Simulation summary

- Ag3PdNi (space group P2/m), at 8 GPa: DFT (PBEsol) DOS within ~0.2 eV of EF 0.543 states/eV per atom